First-principles data

hybrid DFT (HSE06) predicts that vanadium (V, which isn't a vacancy) on Ta's site in ferroelectric LiTaO3 (space group R3c) (remark: a less sure level; less sure for a partly filled d or f shell; the host's gap is unsure; this method missed its lab check) has a transition level above valence band (0/-1) of 2.93 eV, a transition level below conduction band (0/-1) of 2.50 eV, a transition level above valence band (-1/-2) of 3.44 eV, a transition level below conduction band (-1/-2) of 1.98 eV, a transition level above valence band (-2/-3) of 4.82 eV and a transition level below conduction band (-2/-3) of 0.61 eV.
DFT (r2SCAN) gives bismuth at the yttrium position in C-type Y2O3 (Y site, CN = 6 (O), d_avg = 2.28 Å, M = 1 μB (q = +1), 0 μB (q = 0)) (remark: one charge is never the lowest (negative U); this method missed its lab check) a transition level above valence band (+1/0) of 1.01 eV and a transition level below conduction band (+1/0) of 3.66 eV.